## amorphous-phase Ga₂O₃, O atom (bonded to 3 Ga; 2.96 Å from the defect) at an O vacancy holding two H (charge +2; as one H on metal and a hydroxyl; the missing O was bonded to 3 Ga; nearest metals Ga at 1.8 Å, Ga at 1.9 Å, Ga at 2.3 Å, Ga at 3.0 Å and Ga at 3.7 Å)
LAK on r2SCAN geometries results
remark: such values missed their lab check; a learned potential made the glass
¹⁷O quadrupolar coupling constant C_Q: 5.95 MHz

## one Br atom on free-standing monolayer h-BN with a six-atom pore (one ring) whose 6 edge atoms are each terminated by one H
transition-state theory on r2SCAN+rVV10 results
remark: not checked against measurements; the atom probably desorbs more easily than it passes; rough, by a factor of ten or more; no tunnelling
common logarithm of the rate per second of passage over the barrier through the sheet, from where it lands, at 25 °C: -12.4
log₁₀ of the TST pre-exponential factor in s⁻¹ for through-sheet crossing from the landing site, 25 °C: 11.3
common logarithm of the rate per second of passage over the barrier through the sheet, from where it lands, at 400 °C: 0.8
log₁₀ of the TST pre-exponential factor in s⁻¹ for through-sheet crossing from the landing site, 400 °C: 11.3

## one Nb adatom at the triangular-microfaceted B step of the Rh(111) surface
DFT (PBEsol) results
remark: the same calculation in r2SCAN+rVV10 missed its lab check on metal adatoms; the adatom is metastable, as it's lower once it enters or rearranges the surface
Ead at the lower side of the step edge (isolated-atom reference, negative = stable): -8.537 eV

## O interstitial defect in the vicinity of the monoclinic HfO₂(001)/a-SiO₂ interface, 6.3 Å into the monoclinic HfO2 from interface 1, bonded to 3 Hf + 1 O at charge +2, bonded to 3 Hf at charge -2
HSE06 hybrid DFT results
remark: one site in one model
total spin magnetisation in charge state -1: 1 μ_B
O–Hf bond length, the shortest bond of the O atom, in charge state -1: 2.081 Å
IAO atomic charge of O for the defect in charge state -1: -0.61 e
Hirshfeld spin on the main spin-bearing atom, O, q = -1: 0.52 μ_B

## pristine (001) facet of m-HfO₂, surface Hf atom (bonded to 4 O, and to O of the adsorbate; 0.7 Å below the adsorbate-free surface's top heavy atom) beside intact adsorbed AlMe2(OiPr), θ = 0.95 nm⁻²
PBEsol ΔSCF on r2SCAN+rVV10 geometries results
remark: its lab check passed, but had no case like this; the surface is metastable, as it has a lower form; at best metastable, as a reacted form is lower; a bond of the surface opens; less sure for a transition metal in a compound
ΔEB(Hf 4f7/2) relative to the substrate line: 0.03 eV

## single Ir adatom at an Ru-substituted B-type step of Ir(111), with every second edge atom replaced by Ru
transition-state theory on r2SCAN+rVV10 with PBEsol's prefactor results
remark: this method missed its lab check on barriers; the slab's magnetism may be an artefact; the added element's arrangement is assumed; the prefactor is assumed, and may be tenfold off
push-out rate per path for descending the step at 25 °C: 73000 s⁻¹
push-out rate per path for descending the step at 100 °C: 2.4e+06 s⁻¹
push-out rate per path for descending the step at 250 °C: 1.3e+08 s⁻¹
push-out rate per path for descending the step at 400 °C: 1.1e+09 s⁻¹

## a-InGaZnO (In:Ga:Zn = 5:1:6), O atom (bonded to 4 Zn at 1.91 to 2.00 Å), defect-free quenched configuration #7
LAK on r2SCAN geometries results
remark: such values missed their lab check; a learned potential made the glass
¹⁷O quadrupolar coupling constant C_Q: -2.00 MHz

## N DB with three Ga back bonds near the SiO₂/Al₀.₂₅Ga₀.₇₅N interfaces on the polar faces, 1.0 Å into the Al0.25Ga0.75N from interface 2, the N face, (000-1), of Al0.25Ga0.75N against SiO2, total charge 0, reaction: N-H + H′2 → N-H′ + HH′
RPBE results
remark: one path at one site in one model; not checked against measurements
energy of the initial state with respect to a lone neutral passivated site and a free H₂ molecule: 0.11 eV
TS energy vs. isolated neutral passivated site + H₂(g): 3.63 eV
energy of the final configuration relative to an isolated uncharged passivated centre and one H₂ molecule in vacuum: 0.11 eV

## zinc-blende aluminum antimonide, O substitutional on Sb (OSb), O relaxes away from the ideal site, net defect charge +1, phonon scattering by carriers not included
PBEsol (partly with r2SCAN force constants) + T-matrix and Boltzmann transport results
remark: the same calculation in r2SCAN missed its lab check on dopants that give free carriers; the defect's scattering is probably a little low; rough, as it's largely extrapolated to long waves
lattice part of the thermal conductivity at 300 K with 1 × 10²¹ defects per cm³: 3.54 W/(m·K)

## a bilayer of H-MoSTe (Te-Mo-S from the bottom) on MoSe2 sliding from AbA BcB to AbA CaC stacking, sites lettered from the bottom, anions in capitals, strained to a common lattice
HSE06-D3(BJ) on r2SCAN+rVV10 geometries results
remark: not checked against measurements
change in the electrostatic potential jump, upper minus lower vacuum: 69.7 mV
switchable 2D polarisation (half the magnitude of the change in vertical dipole per unit area): 0.309 pC/m

## an extra Zn atom in borophosphosilicate glass with three B and two P to 14 Si, charge +1, mean over cells' lowest sites
r2SCAN meta-GGA results
remark: this method missed its lab check; the glass is a bond-switching model
distance between Zn and the closest atom: 2.05 Å

## the gas-phase protolysis TaI5 + (CH3)3CNH2 → Ta((CH3)3CNH)I4 + HI
ωB97X-D3(BJ) results
S(TS) − S(separated reactants) at 298 K and 1 bar on the singlet spin surface: -184.3 J/(mol K)
ΔZPE‡ (singlet, relative to separated reactants): -12.9 kJ/mol